First-principles data

At the r²SCAN+rVV10 level, the reaction TiCl4 → TiCl3* + Cl* (dissociative adsorption) on bare monoclinic WO3(001) (1.08 nm² cell) shows a TS distance between the Ti and O atoms that become bonded of 1.83 Å, a TS distance between the Cl and W atoms that become bonded of 2.49 Å, a d(Ti–Cl) at the TS (bond cleaved) of 3.10 Å and a minimum possible magnitude of the imaginary frequency at the saddle point of 51 cm⁻¹.